Calculated properties

[WC] Cs2TaOCl5 (I4mm, #107), neutral Cl monovacancy (V_Cl) (site 2 of 2), 36-site supercell (remark: doubtful: the moment doesn't fit the electron count, so bands are partly filled on this k-mesh): net spin magnetic moment per cell = 0.700 Bohr magnetons, maximum site-projected spin moment = 0.418 Bohr magnetons
[r2SCAN meta-GGA] indium monobismuthide (InBi) (P-6m2, #187), (11-20) surface, film 15.4 angstroms in thickness: surface energy σ = 0.07 J/m2
[GGA-PBEsol] Ca4N2ClI (R-3m, #166): electron band mass = 0.55 m_0
[v2-sregTM] GdAg2 (I4/mmm, #139): near-Fermi-level density of states (DOS, window half-width ≈ 0.2 eV) = 0.482 states/eV per atom, average Fermi velocity = 4.905 10⁵ m/s, spin polarisation near the Fermi level = 2.20 %, maximum site-projected spin moment = 6.870 Bohr magnetons
[HSE12s] Sc2SbTe (P6_3/mmc, #194), (11-20) surface, film 6.1 angstroms in thickness: near-Fermi-level density of states (DOS, window half-width ≈ 0.2 eV) = 0.507 states/eV per atom
[r2SCAN meta-GGA] YZrCu4Si4 (P4/mmm, #123), Fe at the Cu position (Fe_Cu), x_Fe = 6.25%: near-Fermi-level density of states (DOS, window half-width ≈ 0.4 eV) = 0.227 states/eV per atom, spin polarisation near the Fermi level = -4.83 %, net spin magnetic moment per cell = 1.649 Bohr magnetons, maximum site-projected spin moment = 1.808 Bohr magnetons
[r2SCAN meta-GGA] TiMn2Ge (Fm-3m), Mg substituting for Ti, 1 in 8 (remark: doubtful): unit cell dimension a = 6.105 Å, doped-site bond distance d_avg, averaged over the 8 nearest neighbours = 2.683 Å, relative variation of the volume per atom = 1.716 %
[HSE06 hybrid DFT] Ni3Ag5Au4In4 (P-43m, #215) (remark: doubtful: it includes the strain energy of another functional's geometry): formation enthalpy = -0.05 eV per atom
[rVV10] Hf2ZrS4Se2 (Cm, #8), two-dimensional structure, 2-layer-thick film: cleaving energy = 0.39 J/m2
[GGA-PBEsol] YPtAl (Pnma, #62), (010) surface, film 6.6 angstroms in thickness: work function φ = 3.97 eV
[r2SCAN meta-GGA] Ag2AlBO4 (I-4, #82) (remark: doubtful): directionally averaged hole effective mass (harmonic mean) = 3.213 m_0
[DFT-LDA] LiPtIn2 (Fm-3m, #225): near-Fermi-level density of states (DOS, window half-width ≈ 0.4 eV) = 0.239 states/eV per atom
[r2SCAN meta-GGA] Y4ZnSe3 (I4/mmm, #139), S at the Se position (S_Se) (site 1 of 2), 1 of 12 replaced: unit cell dimension a = 5.780 Å, c-axis length = 11.53 Å, doped-site bond distance d_avg, averaged over the 6 nearest neighbours = 2.842 Å, relative variation of the volume per atom = -0.767 %
[PET-OMat-S (machine-learned potential)] Ni6Au2Sn9Pb3 (Pm, #6): average volume per atom = 21.2 Å^3/atom
[PET-OMat-S (machine-learned potential)] 4H-zinc(II) sulfide (P6_3mc, #186), Sn at the S position (Sn_S) (site 1 of 2), 1 of 16 replaced: energy of substitution = 4.15 eV
[r²SCAN+rVV10] Cs2CrF6 (Fm-3m, #225): maximum site-projected spin moment = 1.782 Bohr magnetons
[r²SCAN+rVV10] Sc3TiN4 (Pm-3m), Cd substituting for Sc, 8.33% Cd: near-Fermi-level density of states (DOS, window half-width ≈ 0.4 eV) = 0.170 states/eV per atom
[rVV10] TaMo3Se8 (Pm, #6): Voigt–Reuss–Hill shear modulus = 29.83 GPa, E_Hill = 74.69 GPa, ν_VRH = 0.252
[r2SCAN meta-GGA] La5As4S (I4/mmm), (110) surface, 12.1 Å film: calculated bandgap = 0.00 eV
[HSE06 hybrid DFT] Sc7Ge2Te2 (Imm2, #44): calculated bandgap = 0.00 eV
[HSE06 hybrid DFT] Sc3InGaN5 (R3m, #160), neutral N monovacancy (V_N) (site 4 of 5), 40-atom supercell, referenced to the pure elements (remark: doubtful: it includes the strain energy of another functional's geometry): energy of formation = 2.91 eV
[TM] Mn2CoAl (F-43m), Ru substituting for Co, 1 in 8 (remark: doubtful: the moment doesn't fit the electron count, so bands are partly filled on this k-mesh): calculated occupied-unoccupied gap = 0.000 eV
[r2SCAN meta-GGA] SrNi2Ga2 (Fddd, #70), (010) surface, film 7.8 angstroms in thickness: work function φ = 3.55 eV
[HSEsol] Ti6CuGa2 (P-62m, #189), (10-10) surface, film 12.6 angstroms in thickness (remark: doubtful: it includes the strain energy of another functional's geometry): surface energy σ = 2.41 J/m2
[r²SCAN+D3(BJ)] RhSb3Se3S5 (Cm, #8): formation enthalpy = -0.33 eV per atom
[BEEF-vdW] Pd8SnAs2 (P-1, #2), (100) surface, film 4.5 angstroms in thickness: work function φ = 4.88 eV
[HISS] BaNiCu2 (R-3m), (11-20) surface, 6.2 Å film: work function φ = 2.91 eV
[PET-OMat-S (machine-learned potential)] ZrTaNi4Si4 (Cmmm, #65): formation enthalpy = -0.66 eV per atom
[TM] Co21B6Ge2 (Fm-3m, #225), Pt at the Co position (Pt_Co) (next to 12 Co), 1 of 21 replaced: near-Fermi-level density of states (DOS, window half-width ≈ 0.4 eV) = 0.955 states/eV per atom, spin polarisation near the Fermi level = -31.67 %, net spin magnetic moment per cell = 18.21 Bohr magnetons, maximum site-projected spin moment = 1.226 Bohr magnetons
[GGA-PBEsol] Fe2CoNi4 (R3m, #160), (11-20) surface, film 6.2 angstroms in thickness: calculated bandgap = 0.00 eV
[HSE06 hybrid DFT] GaAlSb2 (I-42d, #122), (110) surface, film 13.0 angstroms in thickness: conduction band minimum below the vacuum level = 3.87 eV
[HISS+SOC] Ag2HfCl6 (P-31m, #162), two-dimensional structure, 2-layer-thick film: conduction band minimum below the vacuum level = 3.67 eV